Computed values

When the (100) facet of Ni2ZrSi2 (I4/mmm) (11.2 Å slab) is calculated with HSE06 hybrid DFT, the density of states N(E) averaged over approximately EF ± 0.2 eV is 0.514 states/eV per atom.
When the (100) facet of CuIr2Ta (I4/mmm) (4.0 Å slab) is calculated with HSE06 hybrid DFT, the density of states N(E) averaged over approximately EF ± 0.2 eV is 0.573 states/eV per atom.